According to DFT-r2SCAN, KBaBi in F-43m (remark: without LO-TO splitting) has a maximum zone-center phonon frequency (no LO-TO splitting) of 111 cm-1.
According to PET-OMAD-S (machine-learned potential), ZrSi₂C₃ in Imm2 has a min. optical phonon freq. at Γ (imag. as negative) of 195.2 cm-1.